Calculated properties

Compound & Case & Functional & Remark & Gibbs free energy of the fifth intermediate (adduct) relative to the separated reactants at 25 °C [kJ mol⁻¹] \\
\hline
H$_{3}$PO$_{4}$-assisted aqueous hydrolysis of the Si-O bond of SiF$_{3}$-OGe(OH)$_{3}$ (a cluster model of SiGe's oxide) & plus 3 explicit H2O, etchant conc. 1 M, proceeding associatively & ωB97M-V/C-PCM//B3LYP-D4 & this method missed its lab check & 36.5 \\